Calculated properties

DFT-PBE run on orthorhombic ordered Zr0.5Hf0.5Si2 in F222, No. 22 finished: density of states within about 0.2 eV of the Fermi energy = 0.318 states/eV per atom